1. Zr in place of one Ti atom 1.3 Å below the Al-terminated Al3Ti(110) surface: rev-vdW-DF2 height of Zr above the clean surface's top atoms -1.17 Å, displacement of Zr from the lattice site 0.08 Å, distance from Zr to the nearest Al 2.76 Å, Bader charge of Zr 0.71 e, largest displacement of a host atom 0.08 Å